Computed values

crystal & system & method & result \\
\hline
co-substituted orthorhombic Hf0.5Zr0.5O2 (space group Pbcn, No. 60) with 6.25% La occupancy of the cation sites and 3.12% F occupancy of the anion sites & fully relaxed Hf15Zr15La2O62F2 supercell, one special quasi-random structure & r2SCAN+rVV10 & CN_eff(O) 2.8; average first-shell bond length of O 2.092 Å; CN_eff(F) 2.6; average first-shell bond length of F 2.254 Å \\
Hf0.5Zr0.5O2 + 6.25 at.% Ti (cation basis), orthorhombic Pbca, antipolar & in-plane lattice fixed to the polar phase's (111) plane at 0% biaxial strain, most stable orientation of this phase, one Hf15Zr15Ti2O64 special quasirandom structure & r2SCAN+rVV10 & CN_eff(O) 3.4; average first-shell bond length of O 2.132 Å \\